DFT results

optB86b-vdW on r2SCAN geometries gives Cd impurity in AlSc (space group Pm-3m, no. 221) (element-rich limits at μ_i = μ_i(pure element) or where a vacancy formation energy reaches zero, other compounds neglected) (remark: the same calculation in r2SCAN missed its lab check; this route is in doubt) an equilibrium E_a for Sc-vacancy-assisted diffusion from the ground-state site, Sc-rich of 4.33 eV, an equilibrium E_a for Al-vacancy-assisted diffusion from the ground-state site, Sc-rich of 3.00 eV, an equilibrium E_a for Sc-vacancy-assisted diffusion from the ground-state site, Al-rich of 1.56 eV and an equilibrium E_a for Al-vacancy-assisted diffusion from the ground-state site, Al-rich of 4.03 eV.